Simulation summary

Cs<sub>2</sub>ScInBr<sub>6</sub> (R-3) by HSEsol+SOC -> computed E<sub>g</sub> (direct) 3.255 eV
CdI2-type SiS2 (P-3m1), +1% uniaxial strain along [11-20], other dimensions held by r2SCAN+D3(BJ) -> average nearest-neighbor distance ⟨d<sub>NN</sub>⟩ 2.296 Å, d<sub>min</sub>(Si–first shell) 2.296 Å, maximum first-shell bond length around silicon 2.310 Å
Zr<sub>2</sub>Al<sub>3</sub>Ge (Pmm2) by DFT-PBEsol -> formation energy per atom -0.39 eV per atom
ordered Cs<sub>0.5</sub>Na<sub>0.5</sub>AgSe (P-3m1) by DFT-PBEsol -> mean atomic volume 25.9 A^3/atom
Nb4Co5Ir3 (P2/m) by DFT (r2SCAN) -> mean density of states in a window of roughly ±0.4 eV centred on E<sub>F</sub> 0.967 states/eV per atom, DOS spin polarization near E<sub>F</sub> -16.60 %, max. atomic spin moment m<sub>s</sub> 1.731 μ_B
ordered Sc<sub>0.5</sub>Al<sub>0.5</sub>N (P4/mmm), under 4 GPa pressure by DFT (r2SCAN) -> change in cell volume -1.653 %
CoPdNi<sub>4</sub> (P3m1), uniaxially strained by +2.4% along [11-20] by DFT-PBEsol -> softest optical mode frequency at q = 0 (negative if unstable) 66.96 cm^-1
orthorhombic WO<sub>3</sub> (Pbcn), under 9 GPa pressure by DFT-PBEsol (remark: doubtful: two programs disagree under PBEsol) -> computed VBM–CBM gap 1.59 eV; vs expt.: WO3 (monoclinic, P21/c) at ambient pressure: band gap 2.8 eV
LaLuTa<sub>2</sub>O<sub>8</sub> (C2) by LMBJ (remark: doubtful) -> average electron effective mass 7.02 m0
NbB<sub>2</sub> (I4<sub>1</sub>/amd) by LAK -> mean density of states in a window of roughly ±0.2 eV centred on E<sub>F</sub> 0.325 states/eV per atom
YSbO<sub>4</sub> (Cmmm) by DFT-PBEsol -> average electron effective mass 0.31 m0
SrAsH (R3m) by PBEsol+D3 -> average electron effective mass 0.32 m0
Li<sub>2</sub>ZrSe<sub>3</sub> (C2/m) by DFT-PBEsol -> formation energy per atom -1.34 eV per atom
AgMn2InTe4 (I-42m) by DFT-PBEsol -> softest optical mode frequency at q = 0 (negative if unstable) 35.62 cm^-1
ordered K<sub>0.5</sub>Rb<sub>0.5</sub>HF<sub>2</sub> (I422), under 4 GPa pressure by DFT (LDA) -> mean atomic volume 12.1 A^3/atom
ordered PbS<sub>0.25</sub>Se<sub>0.5</sub>Te<sub>0.25</sub> (P2/m) by PET-MAD-S 1.6 (machine-learned potential) -> formation energy per atom -0.62 eV per atom
Hf<sub>2</sub>SnPtSe<sub>8</sub> (P2/m) by vdW-DF-cx (remark: doubtful: it includes the strain energy of another functional's geometry) -> formation energy per atom -0.77 eV per atom
HfNb<sub>2</sub>TaN<sub>4</sub> (P3m1) by DFT-PBEsol -> softest optical mode frequency at q = 0 (negative if unstable) 93.00 cm^-1, ρ<sub>ab</sub> (phonon-limited, 300 K) 18.45 μΩ-cm, phonon-limited electrical resistivity ρ<sub>c</sub> at 300 K 82.09 μΩ-cm, total EPC strength λ 0.214, electron mean free path at 300 K 11.80 nm
In<sub>2</sub>SrF<sub>4</sub> (I4/mmm) by vdW-DF-cx -> average electron effective mass 0.44 m0
ordered SrPdSb<sub>0.5</sub>As<sub>0.5</sub> (C2/m) by DFT (r2SCAN) -> mean atomic volume 25.6 A^3/atom
CdAlBiTe (R3m) by DFT (r2SCAN) -> second-order elastic constant C<sub>13</sub> 24.81 GPa, second-order elastic constant C<sub>33</sub> 82.52 GPa, second-order elastic constant C<sub>44</sub> 17.23 GPa, Poisson's ratio (Voigt–Reuss–Hill average) 0.297, longitudinal sound speed in the polycrystalline material 3.417 km s⁻¹, v<sub>t</sub> (polycrystal) 1.837 km s⁻¹
FeCo<sub>2</sub>Ga (Fm-3m), uniaxially strained by +0.75% along [111] by SCAN+rVV10 -> mean density of states in a window of roughly ±0.2 eV centred on E<sub>F</sub> 0.328 states/eV per atom, Fermi velocity averaged over the Fermi surface 5.503 10⁵ m/s, DOS spin polarization near E<sub>F</sub> 18.35 %, max. atomic spin moment m<sub>s</sub> 2.881 μ_B, E<sub>strain</sub> 0.691 meV atom⁻¹, uniaxial stress (tension positive) 2.655 GPa
IrPt<sub>3</sub> (Cmmm) by DFT-PBEsol -> mean atomic volume 14.8 A^3/atom
AlRhF<sub>6</sub> (R-3) by hybrid DFT (HSE06) -> computed VBM–CBM gap 4.30 eV
ordered Zn<sub>0.25</sub>Mg<sub>0.75</sub>Se<sub>0.25</sub>Te<sub>0.25</sub>S<sub>0.5</sub> (Pmm2) by DFT (r2SCAN) -> average distance between S and its 4 nearest neighbours 2.459 Å
BiSeCl (P6<sub>3</sub>mc) by PBEsol+D3(BJ) -> computed E<sub>g</sub> (direct) 1.090 eV
ordered K<sub>0.5</sub>Na<sub>0.5</sub>CsSe (P4mm) by hybrid DFT (HSE06) -> formation energy per atom -0.96 eV per atom
Ba<sub>2</sub>BiSbO<sub>5</sub> (P2<sub>1</sub>) by DFT-PBEsol -> v<sub>t</sub> (polycrystal) 1.934 km s⁻¹, elastic Debye temperature θ<sub>D</sub> 246.1 K
Ga<sub>4</sub>As<sub>3</sub>Bi (P-43m) by r2SCANh -> computed E<sub>g</sub> (direct) 0.314 eV
Nb<sub>2</sub>Ru<sub>2</sub>CN (Pm) by DFT-PBEsol -> incompressibility 235 GPa
Ti<sub>2</sub>Pt<sub>2</sub>GeC (R3m) by B3LYP -> computed VBM–CBM gap 1.71 eV
ordered Rb<sub>0.5</sub>Na<sub>0.5</sub>MgAs (P4mm) by DFT (r2SCAN) -> formation energy per atom -0.79 eV per atom